compound  symmetry  theory  result
Ba2As2O5  P21/c  r²SCAN  √⟨u_a²⟩ of O at 298 K 0.126 Å; O rms displacement from equilibrium along b, ⟨u_b²⟩^(1/2), at 298 K 0.127 Å; rms thermal displacement of O atoms parallel to c at 298 K 0.137 Å
MnCu3Se2S2  Cmm2  r²SCAN  √⟨u_a²⟩ of Se at 298 K 0.104 Å; Se rms displacement from equilibrium along b, ⟨u_b²⟩^(1/2), at 298 K 0.112 Å; rms thermal displacement of Se atoms parallel to c at 298 K 0.108 Å; √⟨u_a²⟩ of S at 298 K 0.108 Å; S rms displacement from equilibrium along b, ⟨u_b²⟩^(1/2), at 298 K 0.104 Å; rms thermal displacement of S atoms parallel to c at 298 K 0.108 Å
KCrV2O7  P2/c  r²SCAN+U  √⟨u_a²⟩ of V at 298 K 0.077 Å; V rms displacement from equilibrium along b, ⟨u_b²⟩^(1/2), at 298 K 0.069 Å; rms thermal displacement of V atoms parallel to c at 298 K 0.066 Å; √⟨u_a²⟩ of O at 298 K 0.095 Å; O rms displacement from equilibrium along b, ⟨u_b²⟩^(1/2), at 298 K 0.084 Å; rms thermal displacement of O atoms parallel to c at 298 K 0.086 Å
Mn3Sr4O10  Cmce  r²SCAN+U  √⟨u_a²⟩ of O at 298 K 0.092 Å; O rms displacement from equilibrium along b, ⟨u_b²⟩^(1/2), at 298 K 0.086 Å; rms thermal displacement of O atoms parallel to c at 298 K 0.094 Å
CuSrF4  I4/mcm  r²SCAN  rms thermal displacement of Sr atoms parallel to c at 298 K 0.094 Å; Sr RMS displacement ⊥ c at 298 K 0.088 Å; rms thermal displacement of Cu atoms parallel to c at 298 K 0.084 Å; Cu RMS displacement ⊥ c at 298 K 0.101 Å; rms thermal displacement of F atoms parallel to c at 298 K 0.129 Å; F RMS displacement ⊥ c at 298 K 0.125 Å
GaLaTe2  P21/m  r²SCAN+rVV10  √⟨u_a²⟩ of Te at 298 K 0.090 Å; Te rms displacement from equilibrium along b, ⟨u_b²⟩^(1/2), at 298 K 0.102 Å; rms thermal displacement of Te atoms parallel to c at 298 K 0.092 Å
V5Se4  C2/m  r²SCAN  √⟨u_a²⟩ of V at 298 K 0.082 Å; V rms displacement from equilibrium along b, ⟨u_b²⟩^(1/2), at 298 K 0.074 Å; rms thermal displacement of V atoms parallel to c at 298 K 0.081 Å; √⟨u_a²⟩ of Se at 298 K 0.080 Å; Se rms displacement from equilibrium along b, ⟨u_b²⟩^(1/2), at 298 K 0.078 Å; rms thermal displacement of Se atoms parallel to c at 298 K 0.081 Å
MgCaBaSbP  Cmc21  r²SCAN+rVV10  √⟨u_a²⟩ of P at 298 K 0.087 Å; P rms displacement from equilibrium along b, ⟨u_b²⟩^(1/2), at 298 K 0.103 Å; rms thermal displacement of P atoms parallel to c at 298 K 0.122 Å